DFT results

| crystal | space group | method | remark | formation energy per atom [eV atom⁻¹] | measured |
|---|---|---|---|---|---|
| Fe2Ga2S5 | P63/mmc | rVV10 | not the ground state | -0.5 | - |
| tetragonal ordered PbS0.2Se0.8 | I4/m | PBEsol | - | -0.5 | - |
| monoclinic ZnN6 | C2 | PBEsol+D3(BJ) | doubtful: it includes the strain energy of another functional's geometry | 0.3 | ZnN6 (phase not stated): formation enthalpy 52 kcal/mol (298.15 K) |
| orthorhombic Sr3Bi2O | Cmcm | PBEsol | - | -1.5 | - |
| Mg2Ga2Al3 | C2/m | HSE06 | doubtful: it includes the strain energy of another functional's geometry | -0.1 | - |
| monoclinic Sc6GeTe5 | C2/m | PET-OMat-S (machine-learned potential) | - | -1.1 | - |
| rhombohedral ordered Mg0.5Hg0.5S | R-3m | r2SCAN+D3(BJ) | doubtful: it includes the strain energy of another functional's geometry | -0.9 | - |
| orthorhombic CsUTiTe5 | Pmma | PET-OMat-S (machine-learned potential) | - | -0.8 | - |
| Sr4CaBi2O2 | P4/mmm | SevenNet-0 (machine-learned potential) | - | -1.8 | - |
| hexagonal CoNiAs | P-62m | r2SCAN | - | -0.1 | - |
| Zr3Pd4Sb4 | I-42m | r2SCAN | - | -0.8 | - |
| TaPt2Pd | Pmmn | r2SCAN+SOC | - | -0.7 | - |